Simulation summary

LAK on r2SCAN geometries gives an O atom (bonded to 3 In and 1 Zn at 1.91 to 2.52 Å) in a-InGaZnO4 at a low density of 5.53 g/cm³ (quenched structure 6, no defects) (remark: such values missed their lab check; a learned potential made the glass) a quadrupole coupling C_Q of ¹⁷O of 3.57 MHz.